A vanadium dopant on a Ti site in Al9 Nb1 Ti2 (I4/mmm, #139) (site fraction 1/8) was studied in DFT (r2SCAN), where its ΔE_sub equals 0.49 eV.